Cl-for-OH exchanged (5.2 nm⁻²) reconstructed amorphous InGaZnO4 with OH, recoil ejection of GaCl from the surface, kick along the outward normal to the group GaCl as a whole with ligands that it shared with its neighbours, which has 3 Ga-O and 1 Cl-In bonds to the surface and whose Ga lies 3.27 Å below the highest atom, 1.16 nm² cell at 0 K, one trajectory after a recoil of 15.49 eV by r2SCAN molecular dynamics (remark: a learned potential made the glass) -> height gain of the GaCl after 10.3 fs 0.540 Å, height gain of the GaCl after 20.8 fs 1.04 Å, height gain of the GaCl after 32.8 fs 1.53 Å, height gain of the GaCl after 46.3 fs 2.01 Å, height gain of the GaCl after 61.3 fs 2.50 Å, height gain of the GaCl after 79.3 fs 3.03 Å
clean Cu(111), C atom (bonded to 3 H and C; one of 2 alike) of intact adsorbed 3-hexyne, coverage 0.67 per nm² by RPBE ΔSCF on r2SCAN+rVV10 geometries (remark: not checked against measurements) -> core-level C 1s binding-energy shift (relative to C bonded to 3 H and C in gaseous hexyne, after adding the adsorbate-free surface's work function) -1.36 eV
V_O in a-In-Sn-Zn-O (In:Sn:Zn = 1:1:1) by HISS (remark: a learned potential made the glass; leaves out levels buried in the valence band; some of its traps are shallow in r2SCAN, and may ionise in a larger cell) -> SD over sites of the filled KS defect level, q = 0 0.40 eV
short-circuited Pt(111)/wurtzite Al0.67Sc0.33N(0001)/Pt(111) capacitor, 8 cation planes thick, ordered alloy with zigzag chains of the rarer cation, fcc Pt strained to fit the film, single domain, with 1/3 O added for each outermost cation at its top interface, polarized toward the top interface by r2SCAN+rVV10 (remark: not checked against measurements; an interface reacted) -> out-of-plane electric field in the film (negative when opposite to the polarization) -4.2 MV/cm
polar Pca2₁ phase of HfO2 with 12.5 cat.% Sc and 6.25 cat.% W, stress-free, one quasi-random Hf26Sc4W2O64 cell, single domain, axis 1 the long one and 3 along the polarization as counted from fluorite by DFT (PBEsol) (remark: not checked against measurements) -> C11 334 GPa, C22 368 GPa, C33 370 GPa, C23 119 GPa, C13 96 GPa, C12 125 GPa
amorphous HfO2 on amorphous InGaZn4O7, O atom (bonded to 1 Zn at 1.99 Å and 3 In at 2.13 to 2.40 Å; 4.7 Å from the defect's centre; 4.4 Å into the amorphous InGaZn4O7 from the interface) at an O vacancy with added NH (charge 0; 1.2 Å into the amorphous InGaZn4O7 from the interface) in a stack by HSE06 ΔSCF (remark: atoms' shifts narrowly missed their lab check; one small model of the interface) -> O 1s binding energy shift with respect to the same atom without the defect 0.06 eV
a bilayer of SnSSe (Se-Sn-S from the bottom) on ZrS2 sliding from AbC AcB to AbC BaC stacking, sites lettered from the bottom, anions in capitals, strained to a common lattice by rev-vdW-DF2 (remark: not checked against measurements; sensitive to the choice of valence shells) -> interlayer binding energy per area in AbC AcB stacking 18.49 meV Å⁻², activation energy for interlayer sliding from AbC AcB stacking 22.02 meV per unit cell, Eb per area for sliding from AbC AcB stacking order 1.851 meV Å⁻², activation energy for interlayer sliding from AbC BaC stacking 5.31 meV per unit cell, peak shear stress τ_max, sliding from the AbC AcB stacking 369 MPa
the gas-phase reaction GaMe2(OAc) → GaMe2 + OAc by a collision-limit estimate on CCSD(T)//PBE0-D3(BJ) (remark: not checked against measurements; the program warned about an electronic state) -> log10 of the upper limit to the high-pressure-limit rate constant (s⁻¹) at 200 °C -35.4, log10 of the upper limit to the high-pressure-limit rate constant (s⁻¹) at 300 °C -25.8, log10 of the upper limit to the high-pressure-limit rate constant (s⁻¹) at 400 °C -19.0
polar orthorhombic (Pca21) HfO2 with uncompensated vacancies on 3.12% of the O sites, (111) film at 0% biaxial strain, Hf32O62 cell, uniform polarization reversal through the tetragonal structure by DFT-LDA (remark: not checked against measurements) -> switching barrier Eb 76.4 meV per formula unit, end-point energy difference of the switching path (final minus initial) at fixed dopant arrangement 0.0 meV per formula unit, half of the polarisation reversal 2P_s along the c-axis 58.3 μC cm⁻²
an extra P atom in amorphous Ni50Ta50, relaxed from the largest voids, mean over sites by r2SCAN meta-GGA (remark: a learned potential made the glass) -> Bader charge of P at the saddle point of the lowest-barrier hop -1.10 e, atomic volume of P from Bader analysis, saddle point of the easiest hop 15.3 Å3, magnetic moment of P at the saddle point of the jump with the lowest migration barrier 0 Bohr magnetons, d_min(P–X), X = any atom, at the lowest-energy-barrier saddle point 2.12 Å
amorphous mixed oxide of indium, gallium and zinc in the atomic proportions 1:4:1, O atom (bonded to 3 In; 3.96 Å from the defect) at an O vacancy (charge 0; the missing O was bonded to 3 Ga; nearest metals Ga at 1.4 Å, Ga at 1.7 Å, Ga at 2.0 Å, Ga at 3.3 Å and Ga at 3.7 Å) by r2SCAN meta-GGA (remark: such values missed their lab check; a learned potential made the glass; includes a lasting rearrangement of the glass) -> ¹⁷O NMR quadrupolar coupling parameter C_Q 4.98 MHz, EFG asymmetry parameter η 0.21
InP (111)A (clean, 2x2 reconstruction), reaction Ga(CH3)3(g) → Ga(CH3)2* + CH3* (dissociative adsorption; Ga(CH3)2 goes to the P atom and CH3 to the In atom) at two bonded surface atoms (bare In and bare P), 1.80 nm² cell by r2SCAN+rVV10 -> Bader charge of reacting In (TS) 0.98 e, Bader charge of reacting P (TS) -0.98 e, Bader charge of reacting Ga (TS) 1.25 e, Bader charge of reacting C (TS) -0.47 e